Calculated properties

We ran r²SCAN on Pb3Cd2S5 (space group C2/m, monoclinic) and found that its directional harmonic mean hole mass ⟨1/m_h*⟩⁻¹ is 0.289 mₑ.
When Cs2Ga2P2O (space group C2/m, monoclinic) is calculated with WC, the directional harmonic mean hole mass ⟨1/m_h*⟩⁻¹ is 1.555 mₑ.
We ran rVV10 on Mo5Se8Te2 (space group Cm, monoclinic) and found that its directional harmonic mean hole mass ⟨1/m_h*⟩⁻¹ is 1.085 mₑ.
When Rb2SrCr2O8 (space group R-3m, rhombohedral) is calculated with SOGGA (remark: doubtful), the directional harmonic mean hole mass ⟨1/m_h*⟩⁻¹ is 2.710 mₑ.
When Pd5O8 (space group F-43m, cubic) is calculated with WC (remark: doubtful: the gap is so narrow that the bands may be inverted), the directional harmonic mean hole mass ⟨1/m_h*⟩⁻¹ is 2.809 mₑ.
When Zn4STeSe2 (space group Pm, monoclinic) is calculated with HLE17, the directional harmonic mean hole mass ⟨1/m_h*⟩⁻¹ is 0.406 mₑ.
We ran r²SCAN+D3(BJ) on MgSnAt4 (space group C2/m) and found that its directional harmonic mean hole mass ⟨1/m_h*⟩⁻¹ is 0.520 mₑ.
When LiAgPbMnCl6 (space group R3, rhombohedral) is calculated with GGA-PBEsol, the directional harmonic mean hole mass ⟨1/m_h*⟩⁻¹ is 0.956 mₑ, the G_Hill is 10.13 GPa, the isotropic Young's modulus in the Voigt–Reuss–Hill (VRH) scheme is 27.18 GPa, the frequency of the highest optical mode at Γ in the computed cell is 246.2 cm^-1, the max. atomic spin moment m_s is 4.414 μ_B and the ΔH_mix relative to Ag2PbMnCl6 (R-3) and Li2PbMnCl6 (R-3) is 1.561 meV/atom.
We ran r²SCAN-L on Rb2InBiI6 (space group Fm-3m, cubic) and found that its directional harmonic mean hole mass ⟨1/m_h*⟩⁻¹ is 0.059 mₑ.
When LaLu3W6O24 (space group P1, triclinic) is calculated with r²SCAN, the directional harmonic mean hole mass ⟨1/m_h*⟩⁻¹ is 4.239 mₑ, the median optical transition energy is 8.383 eV and the ΔH_mix relative to La2W3O12 (C2/c) and Lu2W3O12 (C2/c) is 7.667 meV/atom.
When Cu2CaSiTe4 (space group Fmm2, orthorhombic) is calculated with r²SCAN (remark: doubtful), the directional harmonic mean hole mass ⟨1/m_h*⟩⁻¹ is 0.519 mₑ.
We ran GGA-PBEsol on LiSr4TaNb2O12 (space group I4/mmm, tetragonal) (remark: doubtful) and found that its directional harmonic mean hole mass ⟨1/m_h*⟩⁻¹ is 1.257 mₑ.
When Pb3S2Se (space group Immm, orthorhombic) is calculated with LDA (remark: doubtful: the gap is so narrow that the bands may be inverted), the directional harmonic mean hole mass ⟨1/m_h*⟩⁻¹ is 0.107 mₑ.
When Ta2SnO6 (space group C2/m, monoclinic) is calculated with r²SCAN+rVV10, the directional harmonic mean hole mass ⟨1/m_h*⟩⁻¹ is 1.565 mₑ.
We ran r²SCAN+D3(BJ) on InGeS3 (space group C2/m, monoclinic) (remark: doubtful) and found that its directional harmonic mean hole mass ⟨1/m_h*⟩⁻¹ is 0.842 mₑ.
We ran r²SCAN+D3(BJ) on Mg2Al2S2Se3 (space group P-3m1, trigonal) and found that its directional harmonic mean hole mass ⟨1/m_h*⟩⁻¹ is 0.586 mₑ.
When MgNiO3 (space group R-3) is calculated with r²SCAN+rVV10 (remark: doubtful), the directional harmonic mean hole mass ⟨1/m_h*⟩⁻¹ is 5.231 mₑ.
When Mg3HfTiMnN6 (space group C2, monoclinic) is calculated with GGA-PBEsol (remark: doubtful: the gap is so narrow that the bands may be inverted), the directional harmonic mean hole mass ⟨1/m_h*⟩⁻¹ is 0.377 mₑ.
We ran GGA-PBEsol on Rb4Mg4Bi3As (space group I4mm, tetragonal) and found that its directional harmonic mean hole mass ⟨1/m_h*⟩⁻¹ is 0.429 mₑ and its ΔH_mix relative to RbMgAs (P4/nmm) and RbMgBi (P4/nmm) is 12.35 meV/atom.
When Ga2SSe2 (space group Cm, monoclinic) is calculated with GLLB-SC, the directional harmonic mean hole mass ⟨1/m_h*⟩⁻¹ is 0.872 mₑ.
We ran PBEsol+D3 on NaSbSeS (space group P2/m, monoclinic) (remark: doubtful) and found that its directional harmonic mean hole mass ⟨1/m_h*⟩⁻¹ is 0.816 mₑ.
When Mg3BeTe4 (space group P-43m, cubic) is calculated with r²SCAN, the directional harmonic mean hole mass ⟨1/m_h*⟩⁻¹ is 0.456 mₑ, the frequency of the highest optical mode at Γ in the computed cell is 393.8 cm^-1 and the ΔH_mix relative to BeTe (F-43m) and MgTe (F-43m) is 40.85 meV/atom.
We ran r²SCAN+SOC on Mg2MnI6 (space group P-31m) (remark: doubtful) and found that its directional harmonic mean hole mass ⟨1/m_h*⟩⁻¹ is 0.716 mₑ.
When Y3CuO6 (space group P-1, triclinic) is calculated with r²SCAN+D3(BJ) (remark: doubtful), the directional harmonic mean hole mass ⟨1/m_h*⟩⁻¹ is 1.412 mₑ.